DFT results

Calculations on a single gas-phase pair of neutral Kr and Hg atoms (lowest state found, E(AB) − E(A) − E(B)) with scalar-relativistic MP2 (remark: not checked against measurements) yield an interaction energy at a separation of 0.5 Å of 3408.3 eV, an interaction energy at a separation of 0.6 Å of 1831.9 eV, an interaction energy at a separation of 0.7 Å of 1069.4 eV, an interaction energy at a separation of 0.8 Å of 651.5 eV, an interaction energy at a separation of 0.9 Å of 402.8 eV and an interaction energy at a separation of 1 Å of 252.8 eV.
With scalar-relativistic ωB97M-V, we obtain for an isolated pair of neutral Nb and Hf atoms (lowest electronic state found, relative to the separate atoms) (remark: not checked against measurements; lacks spin-orbit coupling, which matters here) an interaction energy at a separation of 1.1 Å of 130.0 eV, an interaction energy at a separation of 1.2 Å of 80.10 eV, an interaction energy at a separation of 1.3 Å of 48.71 eV, an interaction energy at a separation of 1.4 Å of 28.81 eV, an interaction energy at a separation of 1.5 Å of 16.29 eV and an interaction energy at a separation of 1.6 Å of 8.597 eV.
Calculations on a single gas-phase pair of neutral Fe and Sr atoms (lowest state found, E(AB) − E(A) − E(B)) with scalar-relativistic r2SCAN (remark: not checked against measurements) yield an interaction energy at a separation of 0.6 Å of 906.0 eV, an interaction energy at a separation of 0.7 Å of 528.3 eV, an interaction energy at a separation of 0.8 Å of 300.2 eV, an interaction energy at a separation of 0.9 Å of 173.9 eV, an interaction energy at a separation of 1 Å of 103.9 eV and an interaction energy at a separation of 1.1 Å of 63.48 eV.
Calculations on a single gas-phase pair of neutral Ti and Os atoms (lowest state found, E(AB) − E(A) − E(B)) with scalar-relativistic r2SCAN (remark: not checked against measurements) yield an interaction energy at a separation of 0.3 Å of 9368.7 eV, an interaction energy at a separation of 0.35 Å of 6261.0 eV, an interaction energy at a separation of 0.4 Å of 4279.3 eV, an interaction energy at a separation of 0.45 Å of 2993.6 eV, an interaction energy at a separation of 0.5 Å of 2149.9 eV and an interaction energy at a separation of 0.6 Å of 1177.6 eV.
With scalar-relativistic CCSD(T), we obtain for an isolated pair of neutral Cu and Sn atoms (lowest electronic state found, relative to the separate atoms) (remark: not checked against measurements) an interaction energy at a separation of 0.8 Å of 410.9 eV, an interaction energy at a separation of 0.9 Å of 259.3 eV, an interaction energy at a separation of 1 Å of 163.0 eV, an interaction energy at a separation of 1.1 Å of 100.6 eV, an interaction energy at a separation of 1.2 Å of 62.19 eV and an interaction energy at a separation of 1.3 Å of 38.69 eV.
Calculations on a single gas-phase pair of neutral H and Hf atoms (lowest state found, E(AB) − E(A) − E(B)) with scalar-relativistic PBE0 (remark: not checked against measurements) yield an interaction energy at a separation of 0.07 Å of 7912.2 eV, an interaction energy at a separation of 0.1 Å of 4513.6 eV, an interaction energy at a separation of 0.125 Å of 3098.4 eV, an interaction energy at a separation of 0.15 Å of 2229.2 eV, an interaction energy at a separation of 0.2 Å of 1247.0 eV and an interaction energy at a separation of 0.25 Å of 753.9 eV.
Calculations on a single gas-phase pair of neutral Ti and Hg atoms (lowest state found, E(AB) − E(A) − E(B)) with scalar-relativistic CCSD(T) (remark: not checked against measurements) yield an interaction energy at a separation of 1.1 Å of 112.5 eV, an interaction energy at a separation of 1.2 Å of 74.70 eV, an interaction energy at a separation of 1.3 Å of 50.52 eV, an interaction energy at a separation of 1.4 Å of 34.83 eV, an interaction energy at a separation of 1.5 Å of 24.28 eV and an interaction energy at a separation of 1.6 Å of 16.83 eV.
Calculations on a single gas-phase pair of neutral Cr and Br atoms (lowest state found, E(AB) − E(A) − E(B)) with scalar-relativistic PBE0 (remark: not checked against measurements) yield an interaction energy at a separation of 0.6 Å of 784.9 eV, an interaction energy at a separation of 0.7 Å of 476.2 eV, an interaction energy at a separation of 0.8 Å of 294.6 eV, an interaction energy at a separation of 0.9 Å of 182.8 eV, an interaction energy at a separation of 1 Å of 115.6 eV and an interaction energy at a separation of 1.1 Å of 74.04 eV.